DFT results

r²SCAN+rVV10 run on rutile TiO2 with 1 Ga_Ti and 1 H_i per 16-f.u. cell, lowest-energy configuration found, relaxed to zero stress, space group P1, parent rutile axes with a ≤ b (remark: not checked against measurements; the rutile cell can't hold a distortion that may lower it; undoped rutile TiO2 comes out much too soft; includes local shifts around the defects) finished: site-averaged Ti polar displacement δa = 0.005 angstrom, average polar displacement of Ti along b = 0.011 angstrom, avg. Ti polar shift ∥ c = 0.009 angstrom
PBEsol run on rutile TiO2 supercell (8 formula units) with 1 Zr substituting for Ti, P1 phase under (001) epitaxial strain of +2%, referred to ideal rutile axes a ≤ b (remark: not checked against measurements; functionals disagree on how polar it is; undoped rutile TiO2 comes out much too soft; includes local shifts around the defects) finished: site-averaged Ti polar displacement δa = 0.041 angstrom, average polar displacement of Ti along b = 0.013 angstrom, avg. Ti polar shift ∥ c = 0.001 angstrom
r²SCAN+rVV10 run on SrTiO3 (perovskite, 8 f.u. cell, 6 Ca in place of Sr), one special quasirandom structure relaxed to zero stress, space group P42mc, pseudocubic a ≤ b ≤ c (remark: not checked against measurements; the perovskite cell's tilts and polarity may come from its cation order; omits the quantum motion that keeps real SrTiO3 non-polar; includes local shifts around the defects) finished: site-averaged Ti polar displacement δa = 0.000 angstrom, average polar displacement of Ti along b = 0.000 angstrom, avg. Ti polar shift ∥ c = 0.131 angstrom
PBEsol run on Sc-substituted anatase TiO2 with 2 Sc on the Ti sublattice and 1 vacancy on the O sublattice per 16 f.u., lowest-energy configuration found, zero stress, space group Pm, axes of the ideal anatase cell with a ≤ b (remark: not checked against measurements; includes local shifts around the defects) finished: site-averaged Ti polar displacement δa = 0.000 angstrom, average polar displacement of Ti along b = 0.004 angstrom, avg. Ti polar shift ∥ c = 0.002 angstrom, ionic polarisation (point-charge model, formal valences) = 0.6 μC/cm2
r²SCAN+rVV10 run on SrTiO3 (perovskite, 4 f.u. cell, 1 Zr in place of Ti), (110) epitaxial film at a biaxial misfit strain of -2%, P1 phase, pseudocubic axes chosen so that a ≤ b (remark: not checked against measurements; for one orientation of the dopants; omits the quantum motion that keeps real SrTiO3 non-polar; includes local shifts around the defects) finished: site-averaged Ti polar displacement δa = 0.060 angstrom, average polar displacement of Ti along b = 0.057 angstrom, avg. Ti polar shift ∥ c = 0.013 angstrom
PBEsol run on perovskite SrTiO3 with 2 Ga for Ti and 1 O vacancy in 8 formula units, lowest arrangement found, stress-free, space group Pm, pseudocubic axes a ≤ b ≤ c (remark: not checked against measurements; its symmetry isn't settled; omits the quantum motion that keeps real SrTiO3 non-polar; includes local shifts around the defects) finished: site-averaged Ti polar displacement δa = 0.027 angstrom, average polar displacement of Ti along b = 0.001 angstrom, avg. Ti polar shift ∥ c = 0.000 angstrom
LDA run on BaTiO3 with the perovskite structure, (111) film clamped to the lattice of SrRuO3, space group R3m, pseudocubic axes a ≤ b ≤ c (remark: not checked against measurements) finished: site-averaged Ti polar displacement δa = 0.047 angstrom, average polar displacement of Ti along b = 0.049 angstrom, avg. Ti polar shift ∥ c = 0.049 angstrom
LDA run on anatase TiO2 with 3 Sc_Ti + 1 Sc_i per 12 f.u., energetically preferred among sampled configurations, mechanically free, P1 structure, axes a ≤ b of the anatase parent cell (remark: not checked against measurements; includes local shifts around the defects) finished: site-averaged Ti polar displacement δa = 0.017 angstrom, average polar displacement of Ti along b = 0.003 angstrom, avg. Ti polar shift ∥ c = 0.005 angstrom